{"compound": "O-covered Ir(111) (0.25 ML, fcc sites, 2×2)", "system": "surface Ir atom (bonded to 9 Ir, and to Cl of the adsorbate; 1.2 Å below the adsorbate-free surface's top heavy atom) beside reacted AlMeCl2 (split into AlCl2 (on Ir and O) and CH3 (on O)), θ = 0.98 nm⁻²", "method": "r2SCAN+rVV10", "remark": "other products may be lower", "minimum bond distance r_min(Ir–Ir) [angstrom]": 2.70, "largest bonded Ir–Ir distance [angstrom]": 2.76, "r(Ir_surf–Cl_ads) [angstrom]": 2.46}